Simulation summary

[LAK on r2SCAN geometries] α-Ga₂O₃ in space group R-3c with Nb on 1.56% of its Ga sites, N(Nb) = 6.5×10²⁰ cm⁻³, periodic charge-neutral doping, pristine r2SCAN lattice constants, SOC not included (remark: not checked against measurements; dopant states pin the Fermi level, so the carrier count is an estimate): mean energy of the second-lowest minority-spin Nb d level in the conduction band (above the valence band edge) = 6.58 eV, bottom of the second-lowest minority-spin Nb d level in the conduction band (above the valence band edge) = 6.49 eV, top of the second-lowest minority-spin Nb d level in the conduction band (above the valence band edge) = 6.65 eV, filling of the second-lowest minority-spin Nb d level in the conduction band = 0.0 %, share on Nb of the second-lowest minority-spin Nb d level in the conduction band = 57 %
[TASK on r2SCAN geometries] α-phase Ga₂O₃ (space group R-3c) with 3.12% of the Ga atoms replaced by Nb (1.3×10²¹ cm⁻³), periodic charge-neutral doping, pristine r2SCAN lattice constants, SOC not included (remark: not checked against measurements): mean energy of the second-lowest minority-spin Nb d level in the conduction band (above the valence band edge) = 7.33 eV, bottom of the second-lowest minority-spin Nb d level in the conduction band (above the valence band edge) = 7.20 eV, top of the second-lowest minority-spin Nb d level in the conduction band (above the valence band edge) = 7.42 eV, filling of the second-lowest minority-spin Nb d level in the conduction band = 0.0 %, share on Nb of the second-lowest minority-spin Nb d level in the conduction band = 64 %